Calculated properties

Formula; Symmetry; Theory; Remark; Formation energy [eV per atom]
Ag2HgI4; I-42m; r2SCAN+SOC; doubtful: it includes the strain energy of another functional's geometry; -0.47